Simulation summary

We ran harmonic transition-state theory on r2SCAN+rVV10//rev-vdW-DF2 on the transfer of one hydrogen atom from N2H4* to the surface, leaving NH2NH*, on Ru(0001) initially covered with 1.9 Cp rings/nm² (surface cell area 1.59 nm²) (remark: the same calculation in rev-vdW-DF2 missed its lab check on clean surfaces' barriers; any barrier to entering the layer is left out) and found that its log10 of the reaction probability per collision from the gas (300 °C, if the layer doesn't block it) is 0.0.
When MoOCl4* dissociation to MoOCl3* + Cl* on O/Mo(110) with 10.7 O atoms/nm² (surface cell area 1.12 nm²) is calculated with harmonic transition-state theory on r2SCAN+rVV10//rev-vdW-DF2 (remark: the same calculation in rev-vdW-DF2 missed its lab check on clean surfaces' barriers; the layer has a lower arrangement that the search missed; the barrier may be far too high, as the path may not begin at the reactant's lowest pose; the layer rearranges into a higher form than its reference, and a lower one may exist; a lower path, on which other bonds change too, may exist; may be too fast, as any rise to the separated fragments isn't counted), the log10 of the reaction probability per collision from the gas (300 °C, if the layer doesn't block it) is 0.0.